Relaxed structures from a DFT study of the In vacancy at the In core of the 30° Shockley partial in InP (F-43m)

They can include metastable forms and reference structures, such as a clean host or a free molecule. Learned potentials proposed many of the starting structures, and made any amorphous part.

The defect in the dipole's cell (In287P288, charge -1), relaxed in r2SCAN:
575
Lattice="22.3452 -20.4671 0.9988 21.172 20.4671 -0.9253 0 0 16.707" pbc="T T T"
P 13.004 9.794 -0.399
In 29.915 10.627 -0.34
In 15.428 10.655 -0.281
P 15.45 13.219 -0.275
P 17.897 6.39 -0.219
P 25.149 6.368 -0.18
In 20.319 7.228 -0.18
In 27.559 7.212 -0.239
P 20.284 9.784 -0.205
P 27.515 9.772 -0.249
In 22.7 10.627 -0.198
P 22.697 13.185 -0.167
In 25.103 14.032 -0.199
In 17.875 14.062 -0.189
P 22.818 2.965 -0.089
In 17.975 3.838 -0.143
In 25.229 3.808 -0.109
P 17.944 16.62 -0.114
P 25.127 16.589 -0.122
In 20.367 17.48 -0.076
In 15.866 0.443 0.043
In 22.962 0.411 0.043
P 13.526 -0.48 0.144
P 18.298 -3.832 0.21
In 20.707 -2.984 0.178
In 27.995 -2.984 0.247
In 13.55 -3.037 0.295
P 30.526 -7.23 0.401
P 32.955 -3.736 0.373
In 11.177 -6.573 0.483
In 32.941 -6.302 0.491
P 11.227 -4.054 0.494
P 8.738 -7.293 0.619
In 6.344 -3.011 0.735
In 35.386 -2.907 0.818
P 6.389 -0.445 0.868
In 4.053 0.467 0.983
P 42.89 -0.425 1.06
In 40.466 0.426 1.076
P 35.577 -0.37 1.186
P 4.406 3.001 1.238
In 6.856 3.833 1.303
P 6.92 6.389 1.422
In 35.9 3.858 1.476
P 35.959 6.421 1.544
P 9.975 -0.639 1.633
In 9.358 7.208 1.621
P 11.894 2.922 1.722
P 33.489 3.129 1.67
In 31.155 7.261 1.696
P 31.132 9.816 1.733
In 11.792 10.68 1.671
P 14.245 6.385 1.77
P 28.766 6.375 1.845
P 16.649 9.796 1.817
In 26.315 10.621 1.846
In 14.306 3.829 1.852
In 28.852 3.808 1.895
P 21.53 6.376 1.916
In 16.67 7.237 1.856
In 23.945 7.217 1.908
P 23.905 9.776 1.889
In 19.071 10.641 1.878
P 19.083 13.2 1.903
P 26.304 13.179 1.876
In 21.499 14.05 1.926
P 31.22 -0.458 2.036
P 19.191 2.976 1.968
P 26.44 2.968 1.987
In 21.608 3.819 1.99
P 21.556 16.609 2.007
In 23.968 17.47 1.989
P 24.179 -0.443 2.142
In 12.245 0.41 2.146
In 19.363 0.427 2.149
In 26.583 0.414 2.119
In 21.909 -16.627 2.229
P 16.957 -0.425 2.194
P 19.502 -17.485 2.261
P 21.996 -14.067 2.326
In 24.41 -13.215 2.337
In 21.993 -6.394 2.344
P 21.929 -3.838 2.273
In 17.106 -2.98 2.304
In 24.345 -2.994 2.284
In 33.477 0.654 2.283
In 17.184 -13.203 2.384
P 24.44 -10.656 2.372
P 17.197 -10.644 2.422
In 19.603 -9.798 2.373
In 26.861 -9.809 2.42
P 26.853 -7.252 2.393
P 19.581 -7.24 2.36
In 14.752 -6.407 2.447
P 14.711 -3.848 2.41
P 29.231 -3.843 2.372
In 31.655 -2.944 2.407
In 29.275 -6.394 2.468
In 9.962 -3.106 2.476
P 31.726 -10.685 2.567
In 12.372 -9.825 2.564
P 12.356 -7.271 2.609
P 34.157 -7.215 2.606
In 7.534 -6.445 2.716
In 36.589 -6.386 2.812
P 7.558 -3.89 2.774
In 7.819 0.428 2.8
P 36.646 -3.829 2.886
In 39.09 -3.002 2.989
P 2.949 -0.435 3.082
In 0.549 0.435 3.118
P 39.349 -0.453 3.192
In 36.955 0.383 3.25
P 8.134 2.928 3.376
P 37.086 2.962 3.541
In 34.774 7.259 3.649
In 10.591 3.726 3.748
P 10.583 6.309 3.732
In 32.386 3.974 3.804
P 32.347 6.506 3.802
In 13 7.217 3.84
P 13.003 9.788 3.778
In 29.931 10.643 3.834
In 27.568 7.225 3.933
P 27.527 9.785 3.927
In 15.429 10.641 3.899
P 15.452 13.202 3.912
P 15.53 2.972 3.978
P 30.04 2.963 3.997
In 17.959 3.821 4.039
P 17.889 6.379 3.957
P 25.158 6.375 3.998
In 20.311 7.225 3.996
P 20.283 9.785 3.969
In 22.7 10.634 3.977
P 22.709 13.196 4.006
In 17.876 14.046 3.997
In 25.12 14.051 3.975
P 22.829 2.97 4.089
In 25.238 3.816 4.067
P 17.938 16.603 4.084
P 25.183 16.615 4.051
In 20.358 17.466 4.108
P 27.744 -0.452 4.249
P 20.595 -0.435 4.229
In 15.669 0.426 4.244
In 22.995 0.418 4.227
In 30.14 0.386 4.181
P 23.118 -17.475 4.313
In 25.539 -16.615 4.329
In 18.302 -16.631 4.365
P 25.623 -14.058 4.429
In 20.788 -13.212 4.42
P 23.207 -7.243 4.44
P 18.321 -3.839 4.386
P 25.566 -3.847 4.393
In 20.726 -2.988 4.358
In 27.99 -2.997 4.435
P 13.226 -0.435 4.372
P 18.383 -14.066 4.459
In 28.048 -13.21 4.501
P 20.81 -10.65 4.46
P 28.089 -10.648 4.52
In 15.999 -9.803 4.521
In 23.224 -9.801 4.457
P 15.975 -7.249 4.519
In 18.378 -6.395 4.451
In 25.628 -6.402 4.469
In 13.477 -2.987 4.477
P 13.601 -10.661 4.618
In 30.517 -9.795 4.635
P 30.532 -7.224 4.576
P 32.986 -3.729 4.56
In 11.114 -6.364 4.67
In 32.952 -6.309 4.668
P 11.058 -3.769 4.688
P 8.734 -7.266 4.797
In 6.428 -3.003 4.903
In 35.456 -2.968 4.993
P 6.724 -0.441 4.991
In 4.274 0.427 5.121
In 33.597 0.651 5.096
P 42.879 -0.442 5.265
In 40.49 0.432 5.318
P 35.855 -0.467 5.412
P 4.438 2.981 5.402
In 6.877 3.816 5.459
P 6.93 6.378 5.585
In 35.954 3.896 5.653
P 35.979 6.445 5.731
In 9.361 7.208 5.79
In 11.793 10.677 5.847
P 11.842 2.887 5.929
P 33.573 3.096 5.874
In 31.151 7.28 5.913
P 31.132 9.828 5.92
In 14.275 3.797 6.04
P 14.23 6.362 5.952
P 28.765 6.383 6.024
In 16.658 7.221 6.033
P 16.645 9.782 5.998
In 26.312 10.617 6.021
P 19.197 2.978 6.141
In 28.839 3.82 6.069
P 21.529 6.378 6.09
In 23.944 7.219 6.082
P 23.902 9.776 6.064
In 19.068 10.631 6.056
P 19.087 13.189 6.083
P 26.295 13.174 6.056
In 21.503 14.046 6.101
P 26.438 2.967 6.168
In 21.612 3.822 6.164
P 21.565 16.605 6.18
In 23.975 17.477 6.15
P 16.977 -0.434 6.292
P 24.183 -0.44 6.342
P 31.507 -0.368 6.269
In 19.376 0.427 6.289
In 26.585 0.414 6.337
P 19.508 -17.477 6.445
In 21.916 -16.616 6.41
P 21.997 -14.057 6.504
In 24.41 -13.199 6.515
P 24.445 -10.641 6.548
P 19.584 -7.234 6.545
In 21.997 -6.39 6.526
P 14.711 -3.857 6.536
P 21.934 -3.834 6.46
P 29.266 -3.815 6.547
In 17.105 -2.987 6.461
In 24.351 -2.993 6.47
In 17.208 -13.191 6.564
P 17.204 -10.634 6.607
In 19.611 -9.791 6.555
In 26.868 -9.795 6.6
P 26.868 -7.234 6.569
In 14.758 -6.414 6.605
In 29.295 -6.376 6.645
In 31.689 -2.902 6.59
In 12.104 0.402 6.566
P 31.726 -10.686 6.742
In 12.377 -9.833 6.7
P 12.36 -7.28 6.697
P 34.158 -7.218 6.786
In 7.527 -6.459 6.905
In 9.924 -3.104 6.915
In 36.596 -6.408 7.005
P 7.525 -3.909 6.994
P 36.655 -3.853 7.091
In 39.09 -2.997 7.185
P 2.996 -0.427 7.181
In 7.674 0.445 7.226
In 0.597 0.438 7.26
P 39.344 -0.446 7.422
In 36.968 0.462 7.504
P 8.087 2.964 7.577
P 9.929 -0.629 7.739
P 37.112 3.01 7.733
In 34.773 7.277 7.837
In 10.558 3.745 7.944
P 10.573 6.323 7.911
In 32.394 3.893 7.98
P 32.367 6.446 7.981
In 12.995 7.221 8.018
P 13.003 9.792 7.957
In 29.913 10.627 8.021
P 17.894 6.391 8.135
In 27.556 7.213 8.117
P 20.281 9.786 8.15
P 27.514 9.772 8.104
In 15.431 10.637 8.081
P 15.458 13.197 8.104
P 15.558 2.977 8.151
P 30.028 2.996 8.181
In 17.972 3.84 8.21
P 25.147 6.371 8.175
In 20.315 7.23 8.172
In 22.697 10.629 8.155
P 22.694 13.186 8.187
In 17.883 14.046 8.176
In 25.101 14.034 8.154
P 25.125 16.591 8.233
In 30.246 0.451 8.34
P 22.822 2.968 8.266
In 25.232 3.813 8.251
P 17.957 16.603 8.264
In 20.378 17.472 8.287
P 20.558 -0.427 8.413
P 27.847 -0.434 8.42
In 15.861 0.443 8.396
In 22.973 0.415 8.417
P 23.132 -17.473 8.486
In 25.554 -16.614 8.491
In 20.711 -2.98 8.535
P 13.523 -0.48 8.496
In 18.341 -16.617 8.561
P 18.395 -14.055 8.644
P 25.629 -14.057 8.596
In 20.801 -13.203 8.604
P 20.821 -10.643 8.638
In 23.234 -9.793 8.637
P 23.221 -7.235 8.618
In 18.366 -6.387 8.631
In 25.642 -6.388 8.648
P 18.301 -3.829 8.565
P 25.592 -3.831 8.57
In 13.548 -3.037 8.648
In 28.021 -2.985 8.618
In 28.057 -13.22 8.669
P 28.091 -10.655 8.695
In 15.986 -9.795 8.702
P 15.957 -7.236 8.7
P 32.968 -3.742 8.745
P 13.577 -10.631 8.798
In 30.516 -9.798 8.813
P 30.528 -7.226 8.757
In 11.175 -6.572 8.836
P 11.225 -4.054 8.846
In 32.949 -6.323 8.852
P 8.737 -7.294 8.975
In 6.342 -3.009 9.089
In 35.423 -2.988 9.174
P 6.387 -0.444 9.224
In 4.051 0.468 9.341
P 42.954 -0.437 9.44
In 40.557 0.434 9.505
P 35.757 -0.452 9.563
P 4.403 3.003 9.592
In 6.855 3.833 9.656
P 6.919 6.389 9.776
In 35.991 3.886 9.873
P 35.976 6.439 9.91
P 9.973 -0.638 9.984
In 9.357 7.208 9.975
In 11.791 10.681 10.027
P 11.893 2.922 10.075
P 33.568 3.153 10.114
P 14.244 6.385 10.125
In 31.16 7.255 10.088
P 31.135 9.81 10.092
In 33.613 0.659 10.167
In 14.304 3.828 10.205
P 28.766 6.383 10.201
In 16.669 7.234 10.213
P 16.65 9.791 10.182
P 23.903 9.779 10.241
In 19.071 10.638 10.237
In 26.312 10.623 10.199
P 26.303 13.181 10.228
P 19.188 2.978 10.32
P 26.443 2.966 10.342
In 21.604 3.823 10.341
In 28.845 3.822 10.29
P 21.526 6.378 10.268
In 23.941 7.221 10.262
P 19.085 13.195 10.269
In 21.5 14.046 10.285
In 23.97 17.468 10.349
P 21.559 16.604 10.373
P 16.952 -0.425 10.546
P 24.227 -0.431 10.501
P 31.398 -0.417 10.525
In 12.243 0.41 10.499
In 19.355 0.428 10.501
In 26.65 0.415 10.514
P 19.527 -17.475 10.64
In 21.932 -16.617 10.593
P 21.941 -3.829 10.626
In 24.359 -2.984 10.643
P 22.006 -14.057 10.684
In 17.205 -13.191 10.747
In 24.42 -13.206 10.693
P 24.449 -10.645 10.727
In 19.612 -9.79 10.728
P 19.589 -7.232 10.713
P 26.867 -7.236 10.748
In 22.002 -6.385 10.699
P 29.264 -3.814 10.738
In 17.104 -2.98 10.657
P 17.204 -10.635 10.777
In 26.87 -9.796 10.776
In 14.752 -6.407 10.801
In 29.291 -6.375 10.83
P 14.709 -3.848 10.763
In 9.96 -3.105 10.829
In 31.709 -2.965 10.823
P 31.725 -10.685 10.923
In 12.373 -9.825 10.919
P 12.356 -7.272 10.961
P 34.153 -7.215 10.973
In 7.532 -6.442 11.07
P 7.557 -3.888 11.127
In 36.586 -6.386 11.182
In 7.819 0.429 11.154
P 36.635 -3.834 11.277
In 39.077 -3.003 11.351
P 2.964 -0.438 11.449
In 0.57 0.435 11.506
P 39.336 -0.452 11.557
P 8.134 2.929 11.729
In 36.95 0.399 11.774
P 37.107 2.987 11.95
In 34.768 7.258 12.023
In 10.592 3.727 12.101
P 10.584 6.31 12.086
P 13.003 9.79 12.134
P 32.361 6.446 12.161
In 13 7.219 12.195
In 29.929 10.647 12.188
P 15.529 2.972 12.332
In 32.418 3.896 12.336
P 17.889 6.377 12.314
P 25.154 6.377 12.347
In 27.563 7.23 12.293
P 20.285 9.783 12.327
P 27.525 9.789 12.278
In 15.426 10.649 12.26
In 22.701 10.633 12.333
P 15.446 13.211 12.28
In 25.122 14.049 12.331
P 22.823 2.971 12.435
P 30.035 2.975 12.367
In 17.958 3.82 12.393
In 25.232 3.819 12.42
In 20.31 7.224 12.352
P 22.712 13.193 12.363
In 17.87 14.056 12.357
P 17.925 16.611 12.45
P 25.187 16.613 12.408
In 20.347 17.466 12.467
P 20.593 -0.435 12.573
P 27.879 -0.419 12.613
In 15.665 0.427 12.597
In 22.993 0.418 12.564
P 23.126 -17.474 12.681
In 18.315 -16.62 12.746
In 25.545 -16.613 12.689
P 18.322 -3.839 12.738
P 25.587 -3.83 12.745
In 20.726 -2.987 12.708
P 13.223 -0.435 12.725
In 30.325 0.434 12.743
P 18.393 -14.056 12.823
P 25.626 -14.056 12.786
In 20.796 -13.203 12.779
P 20.816 -10.642 12.815
In 23.23 -9.792 12.812
P 23.217 -7.234 12.794
In 18.378 -6.395 12.805
In 25.639 -6.387 12.826
In 13.476 -2.987 12.83
In 28.013 -2.969 12.809
In 28.049 -13.208 12.856
P 28.089 -10.647 12.875
In 15.998 -9.804 12.878
P 15.975 -7.249 12.872
P 30.53 -7.224 12.935
P 13.599 -10.661 12.971
In 30.515 -9.791 12.99
In 11.114 -6.364 13.023
In 32.943 -6.291 13.035
P 11.057 -3.769 13.04
P 32.985 -3.729 12.958
P 8.733 -7.263 13.149
In 6.431 -3.002 13.258
In 35.432 -2.788 13.329
P 6.733 -0.441 13.348
In 4.284 0.426 13.484
P 42.853 -0.441 13.63
P 35.325 -0.26 13.567
In 40.45 0.419 13.703
P 4.442 2.981 13.76
In 6.88 3.817 13.814
P 6.931 6.379 13.938
In 35.797 3.875 14.029
P 35.963 6.434 14.092
In 9.362 7.21 14.143
P 33.566 2.746 14.222
In 11.793 10.686 14.201
P 11.843 2.888 14.282
P 14.231 6.362 14.306
In 31.16 7.272 14.259
P 31.131 9.824 14.264
In 14.276 3.798 14.394
In 28.826 3.825 14.444
P 21.53 6.376 14.444
P 28.764 6.389 14.372
In 16.658 7.223 14.388
In 23.945 7.217 14.437
P 16.646 9.784 14.353
P 23.903 9.774 14.418
In 19.069 10.633 14.411
In 26.313 10.616 14.376
P 19.088 13.192 14.437
P 26.298 13.173 14.411
P 19.196 2.976 14.493
P 26.423 2.963 14.512
In 21.612 3.82 14.515
In 21.503 14.047 14.456
P 21.565 16.605 14.534
In 23.975 17.476 14.504
P 16.975 -0.435 14.643
In 19.373 0.426 14.636
In 26.576 0.404 14.647
P 24.172 -0.444 14.671
P 31.761 -0.249 14.722
P 19.509 -17.488 14.817
In 21.911 -16.619 14.774
P 21.931 -3.837 14.81
In 17.104 -2.988 14.813
In 24.348 -2.994 14.818
P 21.996 -14.059 14.862
In 17.187 -13.201 14.923
In 24.408 -13.2 14.871
P 24.444 -10.643 14.903
In 19.605 -9.795 14.909
P 19.582 -7.237 14.898
P 26.867 -7.236 14.924
In 21.995 -6.393 14.878
P 14.711 -3.857 14.889
P 29.272 -3.811 14.907
In 31.663 -2.768 14.947
In 12.106 0.403 14.921
P 17.199 -10.64 14.962
In 26.866 -9.794 14.954
P 12.359 -7.279 15.05
In 14.757 -6.414 14.958
In 29.292 -6.365 15.002
P 31.728 -10.684 15.095
In 12.374 -9.832 15.054
P 34.153 -7.213 15.141
In 7.528 -6.458 15.259
In 36.572 -6.343 15.345
P 7.528 -3.908 15.348
In 9.927 -3.104 15.27
P 36.607 -3.784 15.424
In 39.044 -2.957 15.531
P 2.99 -0.427 15.534
In 0.587 0.433 15.614
In 7.681 0.446 15.581
P 39.133 -0.398 15.732
In 36.642 0.45 15.672
P 8.091 2.965 15.931
P 9.933 -0.63 16.096
P 37.052 2.986 16.066
In 32.417 3.835 16.183
In 34.744 7.272 16.184
In 10.561 3.747 16.298
P 10.575 6.325 16.265
P 32.353 6.416 16.318
In 12.997 7.224 16.371
In 30.172 0.39 16.549
P 15.56 2.977 16.505
P 30.021 2.972 16.514
P 27.763 -0.444 16.748
P 23.134 -17.478 16.843
In 25.553 -16.616 16.846
P 20.549 -0.431 16.76
In 18.273 -16.637 16.902
P 25.572 -3.845 16.922
P 18.378 -14.071 16.995
P 25.628 -14.059 16.95
In 20.782 -13.215 16.955
In 28.056 -13.222 17.022
P 20.811 -10.653 16.991
P 28.089 -10.658 17.048
In 23.224 -9.803 16.99
P 23.211 -7.246 16.971
In 18.363 -6.39 16.983
In 25.63 -6.399 16.999
In 15.98 -9.799 17.054
P 15.955 -7.239 17.053
P 13.571 -10.632 17.152
In 30.515 -9.798 17.164
